Simulation summary

Compound, System, Theory, Length of the bond between Cu and the carboxyl O of the ligand [Å], Cu–N(amine) distance [Å], Copper–water bond length [Å]
uncharged aqueous species [Cu(C₂H₄NO₂)₂(H₂O)], "square pyramidal, doublet, ligand bound by 2 amine N and 2 carboxyl O; ligand, in any protonation state: glycinate", B3LYP-D4/C-PCM with no outer waters, 1.985, 2.018, 2.384